First-principles data

PBE gives V4SiSb2 (I4/mcm) an enthalpy of formation of -0.31 eV per atom.
PBEsol gives TaNbNi2Al4 (Cm) (at 5 GPa) a density of electronic states g(E) within roughly 0.2 eV on either side of the Fermi level of 0.750 states/eV per atom.
PBE+D3(BJ) gives trigonal ordered In<sub>0.75</sub>Ga<sub>0.25</sub>Se<sub>0.75</sub>S<sub>0.25</sub> (P3m1, No. 156) a m<sub>h</sub>* (harmonic average over directions) of 0.170 m_e.
rVV10 gives MgGeO2 (P4/nmm) a ρ of 3.414 g/cm3, a mean NN distance of 2.067 Å, an a of 3.910 Å, a c-axis lattice parameter of 8.204 Å and a mean distance d<sub>avg</sub> of the 4 nearest atoms from the Mg site of 1.962 Å.